Simulation summary

* MgV₄GaC₂ [P6̄m2, No. 187]: GGA-PBEsol minimum optical phonon frequency ω_min at the Γ point (imaginary modes negative) 91.35 cm-1, phonon-limited in-plane resistivity ρab at room temperature 25.29 micro-ohm cm, phonon-limited resistivity along the c axis at room temperature 134.1 micro-ohm cm, e-ph coupling constant 0.269, electron mean free path at room temperature 6.260 nm